compound, space group, method, volume [Å³/atom]
Au1 Ru1 Ta2, P4/mmm, r²SCAN, 16.3
LuScOsAu, P4/nmm, r²SCAN, 18.7
CTeO5, C2/c, r²SCAN+rVV10, 12.7
TiIn2Sn, I4/mmm, r²SCAN, 21.3
As4 Ga2 Mo1, P-6m2, LDA, 20.5
Ga1 O5 Sc1 Si1, Pnma, r²SCAN, 12.3
Ag1 Au1 Ru2 Se5, P21/c, r²SCAN+rVV10, 19.1
Bi6 Fe4 O15, P1, r²SCAN+U, 14.6
CoAu2Te5, P-1, r²SCAN+rVV10, 25.6
K2NaMnH6, Fm-3m, r²SCAN, 12.8
As4 Ba1 Hg2 Mn4 Sr2, Cmmm, r²SCAN, 24.5
Zr2VSi, P4/n, r²SCAN, 18.1